Calculated properties

| formula | system | theory | remark | axial ⁴⁷Ti hyperfine coupling b (A∥ = a + 2b) [MHz] |
|---|---|---|---|---|
| 4H-SiC | Ti_Si–Vac_C, 4H polytype, charge +1, spin 1/2, on the hexagonal site of C and the quasi-cubic site of Si, about Cs symmetry, nucleus: Ti with 3 C at 2.00 to 2.13 Å, part of the defect and with the most spin | DD-PBE0 on HSE06 geometries | transition-metal guests' couplings missed their lab check; the orbital term is left out, and may be large | 6.58 |
| rutile (TiO2) | Al_Ti–Vac_O, charge 0, spin 1/2, about C1 symmetry, nucleus: Ti with 6 O at 1.86 to 2.04 Å, 2.8 Å from the atom with the most spin | HSE06 hybrid DFT | hardly checked against measurements for such a metal; the orbital term is left out, and may be large | 2.07 |